Calculated properties

Formula & Symmetry & System & Theory & Remark & C$_Q$(⁹³Nb) [MHz] \\
\hline
monoclinic HfO2 & P21/c & Nb on Hf's site, charge 0, spin 1/2, about C1 symmetry, nucleus: Nb with 7 O at 2.00 to 2.26 Å, part of the defect and with the most spin & r2SCAN on HSE06 geometries & not checked against measurements & 119 \\
zinc-blende GeSi & F$\bar{4}$3m, no. 216 & Nb at the Si position (NbSi), an ordered alloy, charge 0, spin 1/2, about D2d symmetry, nucleus: Nb with 4 Ge at 2.54 Å, part of the defect and with the most spin & PBEsol on HSE06 geometries & not checked against measurements & -41.8 \\
4H-carborundum & - & Nb at the Si position (NbSi), 4H polytype, charge 0, spin 1/2, on the quasi-cubic site of Si, about C1 symmetry, nucleus: Nb with 4 C at 2.02 to 2.12 Å, part of the defect and with the most spin & PBEsol on HSE06 geometries & not checked against measurements; not fully relaxed & -50.6 \\
diamond-cubic germanium & Fd$\bar{3}$m, no. 227 & substitutional Nb atom (NbGe), at the measured lattice, charge -1, spin 1, about Td symmetry, nucleus: Nb with 4 Ge at 2.53 Å, part of the defect and with the most spin & PBEsol on HSE06 geometries & not checked against measurements & 0.00 \\